[hybrid DFT (HSE06)] near-interfacial nitrogen vacancy in the Si2N2O/Si(001) system, at a depth of 3.2 Å in amorphous Si2N2O from interface 2, 3-fold coordinated by Si (remark: one site in one model; this method missed its lab check): A_iso(29Si) of the atom with the highest spin population, q = 0 = -856.8 MHz
[hybrid DFT (HSE06)] an O vacancy near the interface of SiO2 on Si(001), 0.2 Å into the Si from interface 2, at a site bonded to 2 Si (remark: one site in one model; this method missed its lab check): A_iso(29Si) of the atom with the highest spin population, q = +1 = -383.3 MHz
[hybrid DFT (HSE06)] N vacancy close to the Si3N4/Al0.25Ga0.75N interface for the two polar orientations of Al0.25Ga0.75N, 3.7 Å deep in a-Si3N4 on N-face Al0.25Ga0.75N (000-1), interface 2, 3 Si neighbours (remark: one site in one model; this method missed its lab check): A_iso(29Si) of the atom with the highest spin population, q = +2 = -299.2 MHz
[hybrid DFT (HSE06)] an O vacancy near the interface of SiO2 on GaN(1-100), 1.4 Å into the amorphous SiO2 from interface 2, at a site bonded to 2 Si (remark: one site in one model; this method missed its lab check): A_iso(29Si) of the atom with the highest spin population, q = +1 = -1178.5 MHz